Computed values

Formula & Symmetry & System & Method & Remark & Result \\
\hline
monoclinic SiSn & C2 & - & HSE06 hybrid DFT & - & cell volume per atom 26.5 Å^3/atom \\
orthorhombic TiRhAs & Pnma & substitutional hafnium impurity at the titanium site, 1 in every 8 substituted & r2SCAN meta-GGA & doubtful: the average over energy may be far from the value at the Fermi level itself, and can even change the other way & DOS within ~0.4 eV of E$_F$ 0.389 states/eV per atom \\
trigonal Cu$_2$Al$_3$ & P$\bar{3}$m1 & substitutional germanium impurity at the aluminum site (6-fold site), 1 in every 18 substituted & GGA-PBEsol & - & energy of substitution 0.87 eV \\
monoclinic Ca$_3$MgMo$_4$O$_{16}$ & C2 & - & MACE-MPA-0 (machine-learned potential) & - & cell volume per atom 12.9 Å^3/atom \\
orthorhombic AgC$_4$N$_3$ & Ima2 & substitutional germanium impurity at the carbon site (site 3 of 3), 1 in every 32 substituted & DFT-LDA & - & calculated widest gap in the density of states around E$_F$ 1.756 eV; calculated E$_{LUMO}$ − E$_{HOMO}$ 0.832 eV \\
kyanite (Al$_2$SiO$_5$) & - & substitutional silver impurity at the aluminum site (site 4 of 4), 1 in every 8 substituted & HSE06 hybrid DFT & - & a-axis length 5.665 Å; lattice parameter b 7.206 Å; length of lattice vector c 7.956 Å; average bond length at the dopant site (6 nearest neighbors) 2.096 Å; relative change in mean atomic volume 4.074 % \\
orthorhombic TiBi$_2$ & Fddd & (010) surface, 10.1-Å-thick slab & HISS & - & work function φ 4.34 eV \\
tetragonal MgAg$_2$SiS$_4$ & I$\bar{4}$2m & neutral magnesium-on-silicon antisite defect, simulation box of 32 atoms & HSE06 hybrid DFT & doubtful & total spin moment m$_s$ of the cell 2 Bohr magnetons \\
tetragonal MgB$_2$S$_4$ & I4/m & (101) surface, 12.3-Å-thick slab & HISS & - & calculated minimum direct energy gap 3.856 eV \\
monoclinic VSnS$_4$ & P2/c & free-standing 2D crystal, layer count 2 & HSE06+D3(BJ) & - & maximum atom-resolved spin moment 1.097 Bohr magnetons \\
Sc5Te8 & C2/m & neutral Te vacancy (site 2 of 3), 26-atom cell & HSE06 hybrid DFT & - & DOS within ~0.4 eV of E$_F$ 0.006 states/eV per atom \\
monoclinic Ti$_4$WGe$_3$ & C2/c & neutral germanium vacancy (next to 2 Ge and 8 Ti), 32-atom supercell, referenced to the pure elements & GGA-PBEsol & doubtful: it relaxed to a cell whose proportions differ from the given one's by over 8% & E$_f$ 3.19 eV \\
YZnSn$_2$ & - & film, in (100) orientation,, approximately 9 Å thick, with Si on the outermost Sn sites & SG4 & - & DOS within ~0.2 eV of E$_F$ 0.424 states/eV per atom \\
RhNiCu2Al4 & Amm2 & neutral Al vacancy (site 2 of 2), 32-atom cell, from the pure elements & OFR2 & doubtful: it includes the strain energy of another functional's geometry & E$_f$ 1.91 eV \\
tetragonal ScRhIn$_5$ & P4/mmm & substitutional niobium impurity at the scandium site, 1 in every 4 substituted & PET-OMAD-S (machine-learned potential) & - & energy of substitution 1.89 eV \\
tetragonal Ta$_4$NbSe$_4$ & I4/m & - & r2SCAN meta-GGA & - & crystal density 11.25 g cm⁻³; mean NN distance 2.641 Å; a-axis length 9.902 Å; length of lattice vector c 3.410 Å; mean interatomic distance between niobium and its 7 nearest neighbouring atoms 2.879 Å; mean interatomic distance between tantalum and its 7 nearest neighbouring atoms 2.722 Å \\
Rh5Ge2Si & Pbam & - & r2SCAN meta-GGA & - & DOS within ~0.4 eV of E$_F$ 0.490 states/eV per atom \\
monoclinic KHgS & C2/m & (001) surface, 14.2-Å-thick slab & r2SCAN meta-GGA & - & surface energy γ 0.20 J/m2 \\
trigonal Li$_3$CeSb$_2$ & P$\bar{3}$m1 & (10$\bar{1}$0) surface, 11.8-Å-thick slab & GGA-PBEsol & - & mean NN distance 2.779 Å; vertical distance between the film's topmost and bottommost nuclei 10.77 Å; shortest nearest-neighbor distance 2.663 Å \\
CdZnS2 & Cm & - & HISS & - & calculated energy band gap 3.02 eV \\
triclinic InAl$_3$AsSb$_3$ & P1 & neutral arsenic-on-aluminum antisite defect (site 1 of 3), simulation box of 32 atoms & HSE06 hybrid DFT & - & calculated widest gap in the density of states around E$_F$ 0.542 eV; calculated E$_{LUMO}$ − E$_{HOMO}$ 0.542 eV \\
trigonal Sn$_2$AsTe & P$\bar{3}$m1 & substitutional selenium impurity at the tellurium site (site 2 of 2), 1 in every 9 substituted & PET-OMAD-S (machine-learned potential) & - & energy of substitution -0.24 eV \\
CsO3 & P21/c & (010) surface, 9.0 Å film & r2SCAN meta-GGA & doubtful: the cell's symmetry or starting geometry may have kept it from a lower structure & DOS within ~0.2 eV of E$_F$ 0.654 states/eV per atom \\
Ta$_4$Cr & - & film, in (100) orientation,, approximately 7 Å thick, {210} in cubic notation, with vanadium replacing the outermost tantalum & HSE06 hybrid DFT & doubtful & total magnetic moment per atom 0.82 μB/atom \\